Computed values

According to r²SCAN+rVV10, a single Ru adatom at an A step (square microfacet) of Ru(0001) whose edge carries Co in every third site (remark: this method missed its lab check on metal adatoms; the program warned about an electronic state; functionals disagree on its spin; the added element's arrangement is assumed) has an adatom binding energy at the foot of the step, relative to the free atom (negative if bound) of -6.331 eV.